DFT results

| Formula | Symmetry | Theory | Result |
|---|---|---|---|
| C12H13N5O2S | P-1 | HSE06 | calculated Eg (direct) 3.93 eV; calculated SOC-corrected band gap 3.93 eV |
| rhombohedral Li₂FePuO₆ | R3 | r²SCAN+U | Fe 3d orbital occupancy per atom 5.6; occupied Fe 3d band centre relative to the VBM -5.69 eV; Pu 6d orbital occupancy per atom 1.7; occupied Pu 6d band centre relative to the VBM -3.60 eV; Pu 5f orbital occupancy per atom 4.7; occupied Pu 5f band centre relative to the VBM -2.09 eV |
| tetragonal Y₉Mg₅Rh₄ | P4/mmm | r2SCAN | N(EF) 0.62 per eV per atom |
| La2AgZn | Pmm2 | r2SCAN | lightness (L*) 82; CIELAB a* -2; b* value 5; chroma in the CIE L*a*b* colour space 5 |
| triclinic HSCl₇ | P1̄ | r²SCAN+rVV10 | mean atomic volume 26.4 A^3/atom |
| orthorhombic Sc₃OS | Cmcm | r2SCAN | average QTAIM atomic volume of Sc 13.9 Å^3; average QTAIM atomic volume of O 13.6 Å^3; average QTAIM atomic volume of S 23.0 Å^3 |
| Cs2P3 | Fmmm | HSE06 | calculated Eg (direct) 1.43 eV; calculated SOC-corrected band gap 1.37 eV |
| trigonal RbTl₃Mn₂Cl₉ | P3̄m1 | r²SCAN+U+rVV10 | magnetic moment per atom 0.60 μB per atom |
| tetragonal Rh₅CuZn₄ | P4/mmm | r2SCAN | unscreened Drude plasma energy 6.16 eV; lowest bare plasma energy over all polarisations 5.25 eV; lowest plasmon excitation energy 19.28 eV; plasmonic quality factor −ε1/ε2 at 633 nm 0.20; opaque-surface solar absorptance α_sol 33 %; daylight transmission at 10 nm thickness 30 % |
| orthorhombic Mg₂IrZn | Cmcm | r2SCAN | DOS(EF) (with SOC) 0.33 per eV per atom; E_coh with spin-orbit coupling 3.22 eV per atom |
| orthorhombic Ca₂GeSe₄ | Pnma | r²SCAN+rVV10 | electric field gradient (EFG) Vzz at germanium nuclei -1.18 ×10²¹ V/m²; η of the EFG at Ge 0.09; unsigned quadrupole coupling constant (QCC) of Ge 5.62 MHz; Ge NQR frequency ν_NQR (highest line) 0.935 MHz |
| monoclinic La₂PtZn₂ | C2/m | r2SCAN | mean atomic volume 24.7 A^3/atom |
| cubic ZnZr₂Se₄ | Fd3̄m | r2SCAN | intraband plasma frequency 2.77 eV; square root of the mean-square Fermi velocity 3.32 ×10⁵ m/s; resistivity–mean free path product (ρλ) 23.3 ×10⁻¹⁶ Ω m² |
| monoclinic Y₃PtGe₃ | C2/m | r2SCAN | average QTAIM atomic volume of Y 16.3 Å^3; average QTAIM atomic volume of Pt 25.4 Å^3; average QTAIM atomic volume of Ge 25.2 Å^3 |
| tetragonal HfMnPt₂ | P4/mmm | r2SCAN | ratio of absorption cross-section to particle volume for a small sphere suspended in water at wavelengths of 400 to 700 nm 16 μm²/μm³; ratio of absorption cross-section to particle volume for a small sphere suspended in water at wavelengths of 700 to 1350 nm 7.1 μm²/μm³ |
| monoclinic Cu₅Au₆Sb | P2/m | r2SCAN | nearest-neighbour Cu–Au distance 2.62 Å; nearest-neighbour Au–Sb distance 2.86 Å |
| rhombohedral La₂TeI₂ | R3̄m | r²SCAN+rVV10 | electric field gradient (EFG) Vzz at iodine nuclei -0.73 ×10²¹ V/m²; η of the EFG at I 0.00; unsigned quadrupole coupling constant (QCC) of I 12.2 MHz; I NQR frequency ν_NQR (highest line) 3.66 MHz |
| tetragonal Hf₂RhCu | P4/mmm | r2SCAN | N(EF) 0.98 per eV per atom |
| FePd5S | P4/mmm | r2SCAN | electric field gradient (EFG) Vzz at iron nuclei 4.73 ×10²¹ V/m²; η of the EFG at Fe 0.00; electric field gradient (EFG) Vzz at sulfur nuclei 1.10 ×10²¹ V/m²; η of the EFG at S 0.00; unsigned quadrupole coupling constant (QCC) of S 1.85 MHz; S NQR frequency ν_NQR (highest line) 0.925 MHz |
| hexagonal La₂Ag₆Al₃ | P6̄2m | r2SCAN | unsigned quadrupole coupling constant (QCC) of Al 2.00 MHz; Al NQR frequency ν_NQR (highest line) 0.596 MHz |
| Ta2NbSe4S2 | P3m1 | r²SCAN+rVV10 | Ta 5d orbital occupancy per atom 3.9; Nb 4d orbital occupancy per atom 3.9; Se 4p orbital occupancy per atom 4.3; DOS-weighted average of E − EF over occupied Se 4p states -3.12 eV; S 3p orbital occupancy per atom 4.4; DOS-weighted average of E − EF over occupied S 3p states -3.20 eV |
| rhombohedral LiNi₂AtO₆ | R3 | r²SCAN+U | nearest-neighbour At–O distance 2.01 Å; nearest-neighbour Li–O distance 2.02 Å; nearest-neighbour Ni–O distance 2.03 Å |
| Ag2CrF8 | P-1 | r2SCAN | m* of holes at 4° from the c-axis 2.0 m_0; hole mass 22° off [110] 15 m_0; hole mass 17° off [11̄0] 21 m_0 |
| hexagonal BaGa₁₂O₁₉ | P6₃mc | r2SCAN | energy separation ΔE to the next valence band 0.00 eV |